Simulation summary

LAK on r2SCAN geometries gives an In atom (bonded to 4 O; to 5 O without the defect; 3.78 Å from the defect) at an O vacancy (charge 0; the missing O was bonded to 1 In, 1 Ga and 1 Zn; nearest metals Ga at 1.4 Å, Zn at 1.8 Å, In at 2.2 Å, Zn at 3.0 Å and In at 3.5 Å) in low-density a-InGaZnO$_{4}$ (ρ = 5.24 g/cm³) (remark: such values missed their lab check, which had only other elements; a learned potential made the glass) a quadrupole coupling C_Q of ¹¹⁵In of 193 MHz.

LC-ωPBE-D3(BJ)/SMD//B3LYP-D4 predicts that Si–N bond cleavage in Si(NH$_{2}$)$_{3}$-NH$_{2}$ (silicon nitride cluster model) via acid hydrolysis with aqueous H$_{3}$O⁺ (3 additional explicit H₂O, etchant at 1 mol L⁻¹, associative reaction path) (remark: this method missed its lab check) has a Gibbs energy of the product complex relative to the separated reactants (25 °C) of -136.9 kJ/mol.

LAK ΔSCF on r2SCAN geometries predicts that a Zn atom (with a share of the trapped electrons; neighbours O at 1.98, 2.06 and 2.07 Å; nearest metal Zn at 2.61 Å; 1.7 Å from the defect) at an O vacancy (charge 0; the missing O was bonded to 1 In and 3 Zn; nearest metals Zn at 1.7 Å, Zn at 1.8 Å, In at 2.0 Å, Zn at 2.4 Å and In at 3.3 Å) in amorphous oxide of In and Zn in the atomic ratio 1:3 (remark: not checked against measurements; a learned potential made the glass) has a core-level Zn 2p binding-energy shift (relative to its element's mean in the defect-free film) of 0.14 eV.

DD-PBE0 on HSE06 geometries predicts that a vacancy of Ga in beta-Ga2O3 in C2/m (charge -1, spin 1, on the Ga site with 4 O at a mean 1.84 Å, about C2h symmetry, nucleus: Ga with 6 O at 1.92 to 2.09 Å, 1.97 Å from the atom with the most spin, mean of 4 alike) has a quadrupole coupling eQVzz/h of ⁶⁹Ga of 12.2 MHz and a net spin on the atom (in its Voronoi cell) of -0.006 electrons.

RPA+rSE@PBEsol//r2SCAN+rVV10 gives RuO$_{4}$ adsorbed on the fluorinated m-HfO$_{2}$($\bar{1}$11) surface with a surface F density of 18.3 nm⁻² (molecularly adsorbed at 0.76 per nm²) (remark: not checked against measurements; the surface is metastable, as it has a lower form; a bond of the surface opens) an adsorption energy (negative if bound) of -0.67 eV.

optB88-vdW//rev-vdW-DF2 gives adsorbed layer of H atoms on Si-terminated tetragonal MoSi$_{2}$(112) (slab area 1.24 × 10⁻¹⁴ cm² per cell) (remark: not checked against measurements) a mean formation energy per adsorbate (0.8 per nm², against H2(g)) of -0.54 eV, a mean formation energy per adsorbate (2.4 per nm², against H2(g)) of -0.48 eV, a mean formation energy per adsorbate (4.8 per nm², against H2(g)) of -0.39 eV, a mean formation energy per adsorbate (7.3 per nm², against H2(g)) of -0.35 eV, a mean formation energy per adsorbate (9.7 per nm², against H2(g)) of -0.33 eV and a mean formation energy per adsorbate (12.1 per nm², against H2(g)) of -0.25 eV.

detailed balance with unit sticking on rev-vdW-DF2 gives SiF2(CH3)2 adsorbed on Mo(110) (remark: this method missed its lab check on binding energies) a log10 of the desorption rate constant in s⁻¹ (200 °C) of 11.6, a log10 of the desorption rate constant in s⁻¹ (300 °C) of 12.2 and a log10 of the desorption rate constant in s⁻¹ (400 °C) of 12.7.

rev-vdW-DF2//r2SCAN+rVV10 gives Ti(NMe2)4 adsorbed on bare anatase TiO2(101) (coverage 0.52 per nm², intact) (remark: not checked against measurements; partly dissociated, with a bond stretched by over 18%; at best metastable, as a reacted form is lower in r2SCAN+rVV10) an adsorption energy (negative if bound) of -1.58 eV.

RPBE-D3//r2SCAN+rVV10 gives HfCp(NMe2)3 adsorbed on bare α-quartz SiO2(0001), closed by siloxane bridges (molecularly adsorbed at 0.70 per nm²) (remark: not checked against measurements) an adsorption energy (negative if bound) of -0.68 eV.

B2GP-PLYP-D3(BJ)//ωB97X-D3(BJ) gives the gas-phase dissociative ionization e⁻ + MoCl3(NCMe)2 → MoCl3(NCMe) + MeCN⁺ + 2 e⁻ (NCMe: acetonitrile) (remark: not checked against measurements) a thermochemical threshold energy at 0 K of 13.21 eV.

rev-vdW-DF2 predicts that an adatom of N on free-standing monolayer 1T-SnS2 (remark: the same atoms are lower as another defect; such values missed their lab check) has a transition level above valence band (0/-1) of 1.29 eV, a transition level below conduction band (0/-1) of 0.20 eV and a transition level relative to the vacuum level (0/-1) of -5.66 eV.

ωB97M-V//ωB97X-D3(BJ) gives the gas-phase dissociative ionization e⁻ + Zr(iPr)(OMe)3 → Zr(OMe)3 + iPr⁺ + 2 e⁻ (remark: not checked against measurements) a thermochemical threshold energy at 0 K of 9.90 eV.